Calculated properties

Formula & Space group & System & Functional & Work of adhesion to NaCl(001) (r2SCAN) [J m⁻²] & Wetting ratio on NaCl(001) (r2SCAN) & Interfacial energy γ with the (001) surface of NaCl calculated using the r2SCAN functional [J m⁻²] \\
\hline
NaNO3 & P4332 & partner: NaCl(001), face: (1 0 0) & r²SCAN & 0.13 & 0.38 & 0.24 \\